DFT results

1. Ruddlesden-Popper ZrBa2O4, +3% uniaxial strain along [001]: LAK median energy of the optical transitions 8.611 eV, energy relative to the unstrained cell 6.443 meV/atom, uniaxial stress, positive in tension 4.019 GPa
2. rhombohedral sulfur [R-3]: optPBE-vdW median energy of the optical transitions 5.340 eV
3. Al2SeSCl2 [Pm], +2.4% uniaxial strain along [010], other dimensions held: G0W0+BSE median energy of the optical transitions 8.658 eV
4. tetragonal Hf2La2O5Se2 [I4/mmm]: r2SCAN median energy of the optical transitions 6.973 eV
5. orthorhombic bismuth vanadate (BiVO4) [Cmcm]: SCAN median energy of the optical transitions 6.229 eV
6. orthorhombic Mg2Sr2SiGe [Pmc21], on the lattice of Ba2Mg2SiGe: r2SCAN median energy of the optical transitions 2.281 eV
7. tetragonal strontium orthogermanate (Sr2GeO4) [I4/mmm]: LAK median energy of the optical transitions 10.36 eV
8. NaGaTe2 [P-4m2], +0.5% biaxial strain in the (001) plane: PBEsol median energy of the optical transitions 4.006 eV, energy relative to the unstrained cell 0.170 meV/atom, mean in-plane stress, positive in tension 0.238 GPa